DFT results

When a film, in (11-20) orientation, of Ru2Co2NiAl5 (approximately 8 Å thick, indexed in the ordered unit cell, with Ga on the outermost Al sites) is calculated with GGA-PBEsol, the density of states within about 0.2 eV of the Fermi energy is 0.681 states/eV per atom.
When a (11-20)-oriented surface of Ti2AlC [R3m] (9.1 Å thick) is calculated with HISS, the density of states within about 0.2 eV of the Fermi energy is 0.434 states/eV per atom.
We ran OFR2 on a (101)-oriented surface of Cr8Rh [I4/mmm] (10.8 Å thick) and found that its density of states within about 0.2 eV of the Fermi energy is 1.076 states/eV per atom.
We ran r²SCAN on a (11-20)-oriented surface of Nb4B2SnS [P-6m2] (4.9 Å thick) and found that its density of states within about 0.2 eV of the Fermi energy is 0.445 states/eV per atom.
When the (11-20) surface of Sn4SbP2 [R-3m] (10.2 Å film) is calculated with LDA, the density of states within about 0.2 eV of the Fermi energy is 0.366 states/eV per atom.
When the (100) surface of YCuSb2 [P4/nmm] (10.6 Å film) is calculated with r²SCAN, the density of states within about 0.2 eV of the Fermi energy is 0.348 states/eV per atom.
We ran LDA on a (100)-oriented surface of Mg2InBi [Pmmn] (8.0 Å thick) (remark: doubtful) and found that its density of states within about 0.2 eV of the Fermi energy is 0.409 states/eV per atom.
We ran r²SCAN on the (11-20) surface of AgCu3Al3 [R3m] (4.1 Å film) (remark: doubtful: the cells may differ in a second way, such as a distortion that only some of them made, so their differences needn't come from the stated change) and found that its density of states within about 0.2 eV of the Fermi energy is 0.317 states/eV per atom.
We ran r2SCAN+rVV10 on a sheet of RhMnSe4 [P2/m] (2 layers) and found that its density of states within about 0.2 eV of the Fermi energy is 0.505 states/eV per atom, its spin polarisation near the Fermi level is -2.15 % and its highest spin magnetic moment among all atomic sites is 3.305 μB.
We ran HISS on a film, in (10-10) orientation, of BaCa3Pd (approximately 14 Å thick, indexed in the ordered unit cell, with Eu on the outermost Ba sites) and found that its density of states within about 0.2 eV of the Fermi energy is 0.648 states/eV per atom, its spin polarisation near the Fermi level is 12.44 % and its highest spin magnetic moment among all atomic sites is 7.203 μB.
We ran r2SCAN+rVV10 on a (10-11)-oriented surface of Pt2NiSi4 [R-3m] (9.7 Å thick) and found that its density of states within about 0.2 eV of the Fermi energy is 0.376 states/eV per atom.
We ran r²SCAN on the (110) surface of Mg3TaPd4 [P4/mmm] (8.3 Å film) and found that its density of states within about 0.2 eV of the Fermi energy is 0.560 states/eV per atom.
When a (010)-oriented surface of YIrGe [Pnma] (4.3 Å thick) is calculated with r²SCAN, the density of states within about 0.2 eV of the Fermi energy is 0.744 states/eV per atom.
When the (11-20) surface of W2C [P-31m] (7.8 Å film) is calculated with r²SCAN, the density of states within about 0.2 eV of the Fermi energy is 0.629 states/eV per atom.
When the (110) surface of Pd4Cu [I4/mmm] (3.9 Å film) is calculated with r²SCAN (remark: doubtful), the density of states within about 0.2 eV of the Fermi energy is 1.707 states/eV per atom.
When the (100) surface of ZrNb2C2 [Immm] (6.4 Å film) is calculated with r2SCAN+SOC, the density of states within about 0.2 eV of the Fermi energy is 0.388 states/eV per atom.
When a (100)-oriented surface of Zr2Ta2WC5 [C2/m] (13.8 Å thick) is calculated with HSE, the density of states within about 0.2 eV of the Fermi energy is 0.214 states/eV per atom.
When a (001)-oriented surface of Ru4Ni [Immm] (6.5 Å thick) is calculated with LDA, the density of states within about 0.2 eV of the Fermi energy is 1.262 states/eV per atom.
We ran HISS on a (10-10) film of Au5Al (about 13 Å thick ({11-20} on the underlying hexagonal axes), with Cu for the outermost Au) and found that its density of states within about 0.2 eV of the Fermi energy is 0.300 states/eV per atom.
When a (101)-oriented surface of Ti4SiBi2 [I4/mcm] (6.6 Å thick) is calculated with GGA-PBEsol, the density of states within about 0.2 eV of the Fermi energy is 1.201 states/eV per atom.
We ran GGA-PBEsol on a (10-10)-oriented surface of LaMn3Ge2 [P63/mmc] (10.5 Å thick) (remark: doubtful) and found that its density of states within about 0.2 eV of the Fermi energy is 0.853 states/eV per atom, its spin polarisation near the Fermi level is 10.62 % and its highest spin magnetic moment among all atomic sites is 3.621 μB.
We ran SOGGA on a (100)-oriented surface of InSnBi [I4mm] (5.4 Å thick) (remark: doubtful) and found that its density of states within about 0.2 eV of the Fermi energy is 0.457 states/eV per atom.
We ran r²SCAN on Po (polonium) [Pm-3m] and found that its density of states within about 0.2 eV of the Fermi energy is 0.557 states/eV per atom and its avg. Fermi velocity vF is 16.95 10⁵ m/s.
We ran MS-B86bl on a (010)-oriented surface of Mg2Au3Cu [Cmmm] (6.7 Å thick) and found that its density of states within about 0.2 eV of the Fermi energy is 0.378 states/eV per atom.
We ran r²SCAN on the (0001) surface of Pd2Ag7 [P-31m] (20.8 Å film) and found that its density of states within about 0.2 eV of the Fermi energy is 0.293 states/eV per atom.
We ran HSE on a (100)-oriented surface of SnAs (tin monoarsenide) [I4mm] (9.9 Å thick) and found that its density of states within about 0.2 eV of the Fermi energy is 0.380 states/eV per atom.
When ZrAg2In [Fm-3m] is calculated with r²SCAN, the density of states within about 0.2 eV of the Fermi energy is 0.359 states/eV per atom and the avg. Fermi velocity vF is 6.723 10⁵ m/s.
We ran HSE on a (11-20)-oriented surface of Ti4GaC2Se [P-6m2] (6.3 Å thick) and found that its density of states within about 0.2 eV of the Fermi energy is 0.287 states/eV per atom.
We ran GGA-PBEsol on the (101) surface of ScTiAg4 [P4/mmm] (12.8 Å film) and found that its density of states within about 0.2 eV of the Fermi energy is 0.618 states/eV per atom, its spin polarisation near the Fermi level is 26.87 % and its highest spin magnetic moment among all atomic sites is 0.994 μB.
When a (100)-oriented surface of Ti5AlSn2 [I4/mcm] (10.5 Å thick) is calculated with r²SCAN, the density of states within about 0.2 eV of the Fermi energy is 1.304 states/eV per atom.
We ran r²SCAN on a (001)-oriented surface of Cu8Sn [I4/mmm] (3.7 Å thick) and found that its density of states within about 0.2 eV of the Fermi energy is 0.345 states/eV per atom.
We ran r²SCAN on a (001) film of CaIrO3 (about 10 Å thick, with Se for the outermost O) and found that its density of states within about 0.2 eV of the Fermi energy is 0.231 states/eV per atom, its spin polarisation near the Fermi level is -64.86 % and its highest spin magnetic moment among all atomic sites is 0.452 μB.